First-principles data

An iron–lithium defect pair (Fe(Ga)–Li(Ga)) in beta-Ga2O3 (charge -1, spin 2, on the Ga site with 4 O at a mean 1.84 Å and the Ga site with 6 O at a mean 2.00 Å, about C1 symmetry, nucleus: O with 1 Fe at 1.70 Å, 1 Ga at 2.03 Å and 1 Li at 2.09 Å, 1.7 Å from the atom with the most spin) was studied in PBEsol on HSE06 geometries, where its isotropic hyperfine interaction with the oxygen-17 nucleus equals -4.95 MHz, its ¹⁷O dipolar hyperfine coupling T (A∥ = a_iso + 2T) equals 9.18 MHz, its quadrupolar coupling constant χ of oxygen-17 equals -4.26 MHz and its net spin within the atom's Voronoi cell equals 0.301 electrons. A Ga atom (neighbours O at 1.83, 1.84 and 1.85 Å; H at 1.62 Å; nearest metal Ga at 3.08 Å; 1.62 Å from the defect) at an O vacancy with one H 3.1 Å away (charge -1; as H on metal; the missing O was bonded to 2 Ga and 1 Zn; the metals nearest to the vacant site are In at 1.8 Å, Zn at 2.1 Å, Ga at 2.7 Å, In at 3.0 Å and Ga at 3.1 Å) in amorphous InGaZnO_x (In/Ga/Zn molar ratio 1/1/2) was studied in HSE06 on r2SCAN geometries (remark: such values missed their lab check; a learned potential made the glass; it may ionize in a larger cell; metals trap two of the electrons, and in HSE06 such forms are almost never as stable as charge +1), where its gallium-71 quadrupolar coupling C_Q equals -13.9 MHz and its EFG asymmetry parameter η equals 0.52. Li on Zn's site next to Mg on Zn's site in wurtzite ZnO [P63mc] (charge 0, spin 1/2, about Cs symmetry, nucleus: Li with 3 O at 1.88 to 1.89 Å, part of the defect, 2.5 Å from the atom with the most spin) was studied in HSE06, where its smallest-magnitude principal value of the ⁷Li hyperfine tensor equals -0.57 MHz, its intermediate-magnitude principal component of the ⁷Li HFC tensor equals -5.97 MHz and its ⁷Li principal hyperfine coupling constant of largest magnitude equals -6.01 MHz. Within r2SCAN, a free-standing 5.08 nm thick (110) film of IrAl [Pm-3m] (24 atomic layers, 300 K, current along [001], by projection on atomic spheres) is found to have a surface-state fraction GSS/G of the ballistic conductance (states over 75% localised within 5 Å of the surface) of 19 %. Within RPBE//rev-vdW-DF2, CH2CHCCH(ads) → CHCHCCH(ads) + H(ads) on tetragonal MoSi2(110) (Mo/Si termination) (remark: not checked against measurements) is found to have a reaction energy relative to isolated adsorbed species, without coadsorbate interactions of 0.28 eV. a single Pt adatom on bare monoclinic HfO2(-111) was studied in r2SCAN+rVV10 (remark: this method missed its lab check on barriers; the adatom is metastable, as it's lower once it enters or rearranges the surface), where its Ed (hopping, easiest direction) equals 0.899 eV. An O atom (neighbours Ga at 1.83 Å (which has 4 O), Zn at 2.06 Å (4 O), In at 2.14 Å (5 O), Zn at 2.16 Å (5 O); 2.58 Å from the defect) at an O vacancy (charge +2; the missing O was bonded to 2 In and 1 Ga; nearest metals In at 2.2 Å, Ga at 2.3 Å, In at 2.6 Å, In at 3.0 Å and Ga at 3.4 Å) in amorphous In-Ga-Zn oxide (In:Ga:Zn = 3:2:1) (1 eV broadening, energy scale calibrated to ZnO's measured peak) was studied in r2SCAN with half a core hole (remark: not checked against measurements; a learned potential made the glass), where its oxygen K-shell absorption cross-section σ at the spectrum's only peak equals 1.25 Mb. (1,3-cyclohexadiene)(methylcyclopentadienyl)iridium adsorbed on bare Cu(111) (molecular adsorption, coverage 0.67 nm⁻²) was studied in r2SCAN+rVV10 (remark: partly dissociated, with a bond stretched by over 18%), where its Q_Bader(adsorbate), net equals -0.19 e and its change in work function on adsorption (ΔΦ) equals -1.14 eV. a bilayer of GaSe-type Ga2SeTe (Se-Ga-Ga-Te from the bottom) on ZrSe2 sliding from AbC AccA to AbC BaaB stacking (anion positions in capital letters, lowest plane first, strained to remove the lattice mismatch) was studied in r2SCAN+rVV10 (remark: not checked against measurements; the shear stress is rough), where its peak sliding shear stress from AbC AccA stacking equals 313 MPa. Within harmonic transition-state theory on optB88-vdW//rev-vdW-DF2, the reaction SiCl* → Cl* + Si* on Si-terminated TaSi2(10-12) precovered with 11.8 Si per nm² (1.53 nm² cell) (remark: the same calculation in rev-vdW-DF2 missed its lab check on clean surfaces' barriers; the surface itself rearranges; the layer rearranges into a higher form than its reference, and a lower one may exist) is found to have a log10(kf/s⁻¹) at 200 °C of 3.7, a log10(kf/s⁻¹) at 300 °C of 5.3, a log10(kf/s⁻¹) at 400 °C of 6.3 and a log10 of the reverse rate constant in s⁻¹ at 300 °C, per site at unit coverages of 3.0. A surface O atom (bonded to 2 Zr, and to Si of the adsorbate; 0.1 Å above the adsorbate-free surface's top heavy atom) beside reacted SiMeCl3 (split into CH3Cl2Si (on O and Zr) and Cl (on Zr)) on clean monoclinic ZrO2(-111) surface (adsorbed at an areal density of 0.75/nm²) was studied in r2SCAN+rVV10 (remark: other products may be lower), where its O-Zr bond length (min) equals 2.21 Å, its length of the longest oxygen–zirconium bond equals 2.29 Å and its surface–adsorbate O–Si bond length equals 1.60 Å. Within r2SCAN+rVV10, InP(110) slab, initially bare, with Br surface coverage of 12.2 atoms per square nanometre (A = 1.47 nm² per surface cell) (remark: a rebuilt layer, which a real surface needn't reach) is found to have an avg. Bader partial charge prior to modification, surface In binding 1 added Br of 0.94 e, a ⟨q_Bader⟩ after modification, surface In coordinated by 1 added Br of 1.07 e, an initial mean bond distance to back-bonded P neighbors, intact bonds, for surface In that takes up 1 added Br of 2.565 Å and a final mean length of surviving In–P back bonds at surface In coordinated by 1 added Br of 2.601 Å. An N atom (bonded to 2 Si at 1.68 to 1.72 Å and 1 Al at 1.86 Å; bonded to the added Al; 2.9 Å into the amorphous Si3N4 from the interface) at a Si dangling bond (backed by three N) with Al in place of the Si (charge -1; spin moment 1 μB; 2.1 Å into the amorphous Si3N4 from the interface) in a stack of SiO2 over Si3N4 was studied in r2SCAN ΔSCF on HSE06 geometries (remark: atoms' shifts narrowly missed their lab check; one small model of the interface; the mean of any spin-split line), where its N 1s core-level shift with respect to the mean binding energy in the interior of a-Si3N4 without the defect equals -1.72 eV. The etch reaction CuCl(s) + HBr(g) → CuBr(g) + HCl(g) of bulk CuCl [F-43m] was studied in ωB97M-V//r2SCAN+rVV10 (remark: only r2SCAN+rVV10 has a lab check's verdict), where its ΔE_rxn per atom removed (overall reaction) equals 2.10 eV. the reaction Al(CH3)2Cl* → Al(CH3)Cl* + CH3* on Al-terminated RuAl(100) precovered with 1.9 chd per nm² (1.61 nm² cell, chd: 1,3-cyclohexadiene) was studied in rev-vdW-DF2 (remark: this method missed its lab check on clean surfaces' barriers), where its forward barrier Ea,fwd, referenced to the adsorbed reactant equals 0.97 eV and its Ea,app (from the gas-phase reactant) equals -0.86 eV. One impact of a neutral 25 eV Ar atom on GaN(0001), with three Cl for every four top Ga atoms (incident along the normal, on a line that passes 1.42 Å from Cl 1.8 Å above the top and 0.16 Å from Ga 0.1 Å below the top, slab at 0 K, at the moment of the greatest force on the projectile) was studied in r2SCAN (remark: not checked against measurements; one trajectory, not a mean), where its potential energy relative to the slab at rest and the projectile at infinity equals 11.16 eV. Within r2SCAN, a tin–vacancy defect pair (Sn(Ga)–Va(As)) in ZB GaAs (net magnetization 0 μB (q = +2), 1 μB (q = +1)) (remark: one charge is never the lowest (negative U)) is found to have a ΔQ (+2/+1) of 5.31 amu^½ Å and a peak atomic displacement for the +2/+1 charge-state pair of 0.56 Å. Within r2SCAN+rVV10//rev-vdW-DF2, chemisorbed atomic N adlayer on mixed Al/Cu-terminated θ-CuAl2(101) (lateral cell area: 1.41 nm²) (remark: not checked against measurements; the surface itself rearranges; at best metastable in rev-vdW-DF2; lies above a mixture of thinner and denser layers in rev-vdW-DF2) is found to have a ΔEf per adsorbate at 2.1 nm^-2 vs. N2(g), mean of -1.15 eV. An In atom (bonded to 5 O and 1 H; to 6 O without the defect; 2.10 Å from the defect) at an O vacancy holding two H (charge 0; as two H on metals; the missing O was bonded to 1 In and 3 Zn; nearest metals Zn at 1.9 Å, Zn at 2.0 Å, In at 2.1 Å, Zn at 2.7 Å and Zn at 2.9 Å) in amorphous In-Zn oxide (In:Zn = 1:2) was studied in r2SCAN (remark: not checked against measurements; a learned potential made the glass; with the core hole its sign may differ), where its initial-state In 1s binding energy relative to the average for indium in the defect-free film equals 0.76 eV and its ΔEB(In 1s, initial state) with respect to the same site in the defect-free cell equals 0.39 eV. polar orthorhombic (Pca21) HfO2 with Sc on 6.25% of the cation sites and H on 3.12% of the anion sites (stress-free, one quasi-random Hf30Sc2O62H2 cell) was studied in r2SCAN+rVV10, where its ECN of H equals 3.0 and its d_mean(H), bond length equals 2.174 Å. An In atom (bonded to 6 O; 3.72 Å from the defect) at interstitial H (charge +1; as a hydroxyl; nearest metals In at 2.6 Å, In at 2.6 Å, In at 2.9 Å, In at 3.4 Å and In at 3.5 Å) in amorphous InZnO_x (In/Zn = 2/1) was studied in r2SCAN (remark: not checked against measurements; a learned potential made the glass; without the cell's charged background, about 0.2 eV higher per unit of positive charge; with the core hole its sign may differ), where its initial-state In 1s binding energy relative to the average for indium in the defect-free film equals 0.15 eV and its ΔEB(In 1s, initial state) with respect to the same site in the defect-free cell equals -0.03 eV. Within HSE06 on r2SCAN geometries, an O atom (bonded to 1 In, 1 Ga and 1 Zn; to 2 In, 1 Ga and 1 Zn without the defect; 2.79 Å from the defect) at an O vacancy holding one H (charge +1; as H on metal; the missing O was bonded to 2 In and 1 Zn; nearest metals In at 2.1 Å, Zn at 2.5 Å, Zn at 2.6 Å, In at 2.7 Å and Zn at 3.2 Å) in amorphous InGaZnO_x (In/Ga/Zn molar ratio 2/1/2) (remark: such values missed their lab check; a learned potential made the glass) is found to have a ¹⁷O quadrupolar coupling constant C_Q of 5.00 MHz. a short-circuited Ru(0001)/Hf0.5Zr0.5O2(111)/Ru(0001) capacitor with a polar Pca2_1 film (6 cation planes thick, ordered alloy, hcp Ru strained to fit the film, abrupt single-domain model, polarization counted from cubic fluorite, with Mg in place of all the outermost cations and 1 O removed for each outermost cation at its top interface, polarized away from the top interface, at the interface that the polarization points toward) was studied in r2SCAN+rVV10 (remark: not checked against measurements), where its distance along the interface normal from the film's last cations to the 1st electrode layer equals 2.84 Å, its buckling of the first electrode layer equals 0.15 Å, its Q_Bader/A of the electrode's nearer half equals -0.49 e/nm², its mean O Bader charge (outermost O sites of the film) equals -1.28 e and its z(outermost O) − z(outermost cations) in the film (z pointing outward) equals 0.83 Å. Within ωB97M-V/SMD//B3LYP-D4 with 12 explicit outer waters, the aqueous [Ce(C10H13N2O8)(H2O)2] complex (dodecahedral, doublet, ligand bound by 2 amine N and 4 carboxyl O, protonated at carboxyl O; ligand, in any protonation state: ethylenediaminetetraacetate) is found to have a net intrinsic atomic orbital charge of the outer-sphere water molecules of -0.12 e.